ordered Ge1.5Si1.5N4 (space group R-3m), neutral silicon-on-germanium antisite (SiGe), 28-atom cell; r²SCAN; mean radial shift ⟨Δr⟩ of the defect's first neighbours (negative if inward) -0.061 Å; maximum change in position of a host atom 0.065 Å